With DFT-PBEsol, we obtain for an ordered alloy with Y substituting for 1 of 2 Al atoms in AlN in No. 186 (wurtzite structure, neutral AlYN2 cell of symmetry P3m1, Y fills whole (0001) planes, in shear on (10-10) along [-12-10], other stresses relaxed) (remark: not checked against measurements; earlier instabilities weren't tested) an ideal shear strength (first maximum of the true stress) of 5.18 GPa, an engineering shear strain γ at the ideal shear strength of 15.8 % and an ideal shear strength change (τ_alloy − τ_host)/τ_host of -69.1 %.